Simulation summary

(101) surface of α-cristobalite SiO2 with 4.9 Q³ silanols/nm², band of the antisymmetric Hf-N stretch of N bonded to two C and Hf (mixed with the rock of CH3 bonded to N; symmetric N-C stretch of CH3 bonded to N; one mode per cell) at the reacting site after the step La-O-H* + Hf(NMe2)4 → La-O-Hf(NMe2)3* + HNMe2 (earlier: LaCp3 binds at O-H and loses Cp as CpH, then H2O replaces the grafted group's Cp with OH, releasing CpH (twice)), computational cell 1.6 nm² in area / DFT (PBEsol) (remark: another conformer than in r2SCAN+rVV10; other bonds also changed, which the equation doesn't show; the product may have lower forms) / mean internuclear distance r of the bonds taking part in the stretch 2.038 Å
β-Si3N4(0001) with 6.0 NH2/nm² and 6.0 NH/nm², band of the Si-N stretch of NH2 bonded to Si (mixed with the motion of the slab's own bonds; one mode per cell) at the reacting site after the step N-HfCl3* + N2H4 → N-HfCl2(NHNH2)* + HCl (earlier: HfCl4 binds at N-H and loses Cl as HCl), computational cell 1.5 nm² in area / DFT (PBEsol) (remark: the product may have lower forms) / mean internuclear distance r of the bonds taking part in the stretch 1.712 Å
otherwise clean Si(001)-2×1, with its top layer of Ge, band of the antisymmetric Ge-Si stretch of SiH bonded to two Ge and Si (mixed with the motion of the slab's own bonds; one mode per cell) at the reacting site after the step SiH2* → SiH* + H* (bridging neighbouring atoms of two dimers in one row (Ge and Ge)), 2.4 nm² cell / DFT (PBEsol) (remark: the product may have lower forms) / mean internuclear distance r of the bonds taking part in the stretch 2.407 Å
adsorbate-free (-111) face of monoclinic-phase HfO2, band of the symmetric C-H stretch of CH3 bonded to Si (the lower in wavenumber of 2 such; one mode per cell) at the reacting site after the step SiMe3Cl → SiMe3* + Cl*, computational cell 1.3 nm² in area / r²SCAN+rVV10 (remark: the product may have lower forms) / mean internuclear distance r of the bonds taking part in the stretch 1.101 Å / axial component of the bond's Cartesian interatomic force constant 28.4 eV/Å²